{"formula": "monolayer SnSe2 on a polar monolayer of α-In2Se3-type Ga2Se3", "case": "1×1 on 1×1 cells, the polar layer strained to fit, the polar layer's dipole away from SnSe2, which lies on its sixfold side", "xc": "rev-vdW-DF2", "remark": "not checked against measurements", "electrostatic potential step (vacuum above minus below) [V]": -1.094}
{"formula": "MoSe2/In2S3 heterobilayer with polar α-In2Se3-type In2S3", "case": "2×2 on √3×√3 cells, rotated by 30°, the polar layer strained to fit, the polar layer's dipole away from MoSe2, which lies on its sixfold side", "xc": "rev-vdW-DF2", "remark": "not checked against measurements; rough, as the gap is nearly or fully closed", "electrostatic potential step (vacuum above minus below) [V]": -1.185}
{"formula": "monolayer H-WTe2 on a polar monolayer of α-In2Se3-type Ga2S3", "case": "1×1 on 1×1 cells, the polar layer strained to fit, the polar layer's dipole away from H-WTe2, which lies on its sixfold side", "xc": "HSE06-D3(BJ) on r2SCAN+rVV10 geometries", "remark": "not checked against measurements", "electrostatic potential step (vacuum above minus below) [V]": -1.607}
{"formula": "monolayer ZrSe2 on a polar monolayer of α-In2Se3-type Ga2Se3", "case": "1×1 on 1×1 cells, the polar layer strained to fit, the polar layer's dipole towards ZrSe2, which lies on its fourfold side", "xc": "HSE06-D3(BJ) on r2SCAN+rVV10 geometries", "remark": "not checked against measurements", "electrostatic potential step (vacuum above minus below) [V]": 1.285}